ordered Sn$_{0.5}$Ge$_{0.5}$Se (No. 26) by HSE06@PBE -> theoretical E$_{g}$^dir 1.396 eV